First-principles data

RPBE run on Fe4SrZr (F-43m), FM (remark: doubtful: it includes the strain energy of another functional's geometry) finished: energy of formation = 0.27 eV per atom
TPSS run on cubic perovskite strontium zirconium trioxide finished: energy of formation = -3.33 eV per atom [observed: SrZrO3 (Pnma): formation enthalpy = -1778.2 kJ/mol (298 K)]
LDA run on Na2Se4SiZn (P-3m1) (remark: doubtful: it includes the strain energy of another functional's geometry) finished: energy of formation = -0.36 eV per atom
GGA-PBE run on ferroelectric orthorhombic hafnium(IV) oxide (remark: doubtful: it includes the strain energy of another functional's geometry) finished: energy of formation = -3.51 eV per atom [observed: HfO2 (monoclinic, P21/c): formation enthalpy = -1144.7 kJ/mol (298 K)]
LDA run on LaO4YZn (I4mm) (remark: doubtful: it includes the strain energy of another functional's geometry) finished: energy of formation = -2.96 eV per atom
GGA-PBE run on AuCoSn8 (C222) finished: energy of formation = -0.01 eV per atom
PET-OMat-S (machine-learned potential) run on BClCu4N2 (P4/mmm) finished: energy of formation = 0.12 eV per atom
PBE+D3(BJ) run on HfSTe (P63mc) finished: energy of formation = -1.09 eV per atom
rev-vdW-DF2 run on Ge2NbSb (P3m1) finished: energy of formation = 0.27 eV per atom
WC run on BiNb2S4Sb (P-3m1) (remark: doubtful: it includes the strain energy of another functional's geometry) finished: energy of formation = -0.97 eV per atom
PET-OMat-S (machine-learned potential) run on Bi4GaAlSb6 (Pm) finished: energy of formation = 0.06 eV per atom
PBE+D3(BJ) run on ScSb3STe5 (R3m) finished: energy of formation = -0.42 eV per atom
PET-OMat-S (machine-learned potential) run on W4Ti (R-3m) finished: energy of formation = -0.09 eV per atom
optB88-vdW run on Zr3C2 (P63/mmc) (remark: doubtful: it includes the strain energy of another functional's geometry) finished: energy of formation = -0.83 eV per atom
TPSS run on MnAu3 (Cmmm) (remark: not the ground state; doubtful: it includes the strain energy of another functional's geometry) finished: energy of formation = 0.01 eV per atom
GGA-PBE run on ordered W0.5Mo0.5O3 (P21) finished: energy of formation = -2.06 eV per atom
GGA-PBEsol run on Al2Ga2PAs3 (R3m) finished: energy of formation = -0.40 eV per atom
GGA-PBEsol run on Al3Co3TaTi (P-4m2) finished: energy of formation = -0.26 eV per atom
r²SCAN run on Hf3O8Sn (P-4m2) (remark: doubtful: it includes the strain energy of another functional's geometry) finished: energy of formation = -3.23 eV per atom
LDA run on Hf4Si6Ta5Zr (P3) (remark: doubtful: it includes the strain energy of another functional's geometry) finished: energy of formation = -0.64 eV per atom
r2SCAN+D3(BJ) run on Hf2PtSe4Te2 (P3m1) finished: energy of formation = -0.98 eV per atom
PET-MAD-S 1.6 (machine-learned potential) run on Al3Cu (Pm-3m) finished: energy of formation = -0.06 eV per atom
MACE-MPA-0 (machine-learned potential) run on Ca2ScTaO6 (Pmm2) finished: energy of formation = -3.23 eV per atom
MACE-MPA-0 (machine-learned potential) run on LaAgSb2 (P4/nmm) finished: energy of formation = -0.76 eV per atom
MACE-MPA-0 (machine-learned potential) run on CoTi2 (Fm-3m) finished: energy of formation = -0.06 eV per atom
GGA-PBE run on Ba3GaO7P (P63mc) finished: energy of formation = -2.60 eV per atom
LAK run on HfZr2Nb2N5 (R3m) (remark: doubtful: it includes the strain energy of another functional's geometry) finished: energy of formation = -1.50 eV per atom
r²SCAN run on CuPtZr2 (P4/mmm) (remark: doubtful: it includes the strain energy of another functional's geometry) finished: energy of formation = -0.58 eV per atom
r²SCAN run on IrO4Ru (Cmmm) finished: energy of formation = -1.09 eV per atom
PET-OMAD-S (machine-learned potential) run on ordered Mg0.25Cd0.5Zn0.25S (P3m1) finished: energy of formation = -0.86 eV per atom
GGA-PBEsol run on BiSb (Fm-3m) finished: energy of formation = 0.03 eV per atom
GGA-PBE run on V3Ru2Rh3 (Pbam) finished: energy of formation = -0.29 eV per atom